First-principles data

SiMe3(OEt) adsorbed on bare TiN(100), molecularly adsorbed at 0.86 per nm²; r²SCAN+rVV10; shortest adsorbate–surface O–Ti distance: 2.40 angstrom; largest change in Si–O bond distance upon adsorption: 0.034 angstrom; largest change in C–O bond distance upon adsorption: 0.022 angstrom; largest change in Si–C bond distance upon adsorption: 0.013 angstrom
OH adsorbed on bare rutile TiO2(110), coverage 0.87 per nm², intact; r²SCAN+rVV10 (remark: a self-trapped state could be lower; the gap nearly closes, so it's sensitive to the cell and method; a bond of the surface opens); shortest adsorbate–surface O–Ti distance: 1.78 angstrom; largest change in O–H bond distance upon adsorption: -0.007 angstrom